Computed values

RbFeSe2 in C2/c, neutral Rb vacancy, 32-atom cell | HSE06 | computed width of the largest electronic gap close to E_F: 1.784 eV | computed gap between the highest occupied and lowest unoccupied levels: 0.000 eV
InAl5P2As4 in P1, substitutional Ge impurity at the As site (GeAs) (site 1 of 4), 1/8 substitution | r2SCAN | cell parameter a: 3.973 Å | b lattice parameter: 6.647 Å | unit-cell edge length c: 10.63 Å | mean dopant–neighbour distance over the 4 closest atoms: 2.464 Å | relative variation of the volume per atom: 0.357 %
Zn6S3Se2Te in Cm, substitutional Sb impurity at the S site (SbS) (site 2 of 3), 1/9 substitution | PBEsol (remark: doubtful) | total spin magnetic moment of the cell: 0.292 μ_B | maximum local spin moment: 0.059 μ_B
Li6P2Te3Se5 in P1 | BLYP | ΔE_f: -0.76 eV per atom
TaIr2Cu in P4/mmm | r2SCAN+SOC | density of states N(E) averaged over approximately E_F ± 0.4 eV: 0.267 states/eV per atom
Sc5As3 in P63/mcm, neutral Sc vacancy (15-fold site), 48-atom cell | v2-sregTM | density of states N(E) averaged over approximately E_F ± 0.4 eV: 0.766 states/eV per atom
Ga6Al2N5P3 in Pm | r2SCAN | cell parameter a: 5.912 Å | b lattice parameter: 3.413 Å | unit-cell edge length c: 11.19 Å
(100)-oriented WCoNi2 surface in I4/mmm, slab thickness = 5.2 Å | vdW-DF2 (remark: doubtful: it includes the strain energy of another functional's geometry) | surface energy σ: 2.46 J/m^2